At the HSE06 hybrid DFT level, a complex of a Si-on-C antisite defect and an O dopant on a C site (Si_C–O_C) in 4H-carborundum (lowest-energy configuration for each charge state) (remark: not checked against measurements) shows a relaxation volume (charge +2, Fermi level at the valence band top) of 14.9 Å³, a relaxation volume (charge +2, Fermi level at the conduction band bottom) of 15.6 Å³, a slope of the formation energy with tensile biaxial strain in the (001) plane (charge +2, Fermi level at the valence band top) of -508 meV/%, a slope of the formation energy with tensile strain under uniaxial stress along [100] (charge +2, Fermi level at the valence band top, minimum over orientations) of -224 meV/% and a slope of the formation energy with tensile strain under uniaxial stress along [100] (charge +2, Fermi level at the valence band top, maximum over orientations) of -155 meV/%.

At the DD-r2SCAN level, a complex of a Ga monovacancy and a Si dopant on an As site (V_Ga–Si_As) in GaAs (gallium monoarsenide) (lowest-energy configuration for each charge state) (remark: the pair may not be bound) shows a relaxation volume (charge -3, Fermi level at the valence band top) of -11.8 Å³, a relaxation volume (charge -3, Fermi level at the conduction band bottom) of -66.6 Å³, a slope of the formation energy with tensile biaxial strain in the (001) plane (charge -3, Fermi level at the valence band top) of 63 meV/%, a slope of the formation energy with tensile strain under uniaxial stress along [110] (charge -3, Fermi level at the valence band top, minimum over orientations) of 11 meV/% and a slope of the formation energy with tensile strain under uniaxial stress along [110] (charge -3, Fermi level at the valence band top, maximum over orientations) of 52 meV/%.

At the r2SCAN meta-GGA level, a complex of a Zr dopant on an Al site and a Zr dopant on an Al site (Zr_Al–Zr_Al) in corundum (aluminum(III) oxide) (lowest-energy configuration for each charge state) (remark: not checked against measurements) shows a relaxation volume (charge +1, Fermi level at the valence band top) of 22.5 Å³ and a relaxation volume (charge +1, Fermi level at the conduction band bottom) of 30.4 Å³.

According to HSE06 hybrid DFT, a complex of a Ta dopant on a Hf site and a La dopant on a Hf site (Ta_Hf–La_Hf) in ordered Hf₀.₅Zr₀.₅O₂ in Pc, #7 (alloy with ordered site occupancies, energetically preferred defect structure taken separately for each charge) (remark: not checked against measurements) has a relaxation volume (charge -1, Fermi level at the valence band top) of 13.0 Å³ and a relaxation volume (charge -1, Fermi level at the conduction band bottom) of 11.2 Å³.

At the HSE06 hybrid DFT level, a complex of a N dopant on an O site and a N dopant on an O site (N_O–N_O) in HfSiO₄ (hafnium(IV) silicate) in I4₁/amd, #141 (lowest-energy configuration for each charge state) (remark: not checked against measurements) shows a relaxation volume (charge 0) of 1.7 Å³, a slope of the formation energy with tensile biaxial strain in the (001) plane (charge 0) of 33 meV/%, a slope of the formation energy with tensile strain under uniaxial stress along [100] (charge 0, minimum over orientations) of -10 meV/% and a slope of the formation energy with tensile strain under uniaxial stress along [100] (charge 0, maximum over orientations) of 42 meV/%.

According to r2SCAN meta-GGA, Zn on Ga's site next to interstitial H in beta-Ga2O3 in C2/m (in its lowest form at each charge) (remark: not checked against measurements) has a relaxation volume (charge 0) of 4.7 Å³, a slope of the formation energy with tensile biaxial strain in the (001) plane (charge 0) of -48 meV/% and a slope of the formation energy with tensile strain under uniaxial stress along [100] (charge 0) of -17 meV/%.

According to HSE06 hybrid DFT, a complex of a Si monovacancy and a C dopant on a Si site (V_Si–C_Si) in alpha-quartz silicon(IV) oxide (lowest-energy configuration for each charge state) (remark: depends on the cell's size; not checked against measurements) has a relaxation volume (charge 0) of -44.7 Å³, a slope of the formation energy with tensile biaxial strain in the (001) plane (charge 0) of 29 meV/%, a slope of the formation energy with tensile strain under uniaxial stress along [100] (charge 0, minimum over orientations) of -64 meV/% and a slope of the formation energy with tensile strain under uniaxial stress along [100] (charge 0, maximum over orientations) of 165 meV/%.

According to HSE06 hybrid DFT, Ag on In's site in zinc-blende InP in F-43m (in its lowest form at each charge) has a relaxation volume (charge 0) of -4.6 Å³, a slope of the formation energy with tensile biaxial strain in the (001) plane (charge 0) of 18 meV/%, a slope of the formation energy with tensile strain under uniaxial stress along [110] (charge 0, minimum over orientations) of -12 meV/% and a slope of the formation energy with tensile strain under uniaxial stress along [110] (charge 0, maximum over orientations) of 30 meV/%.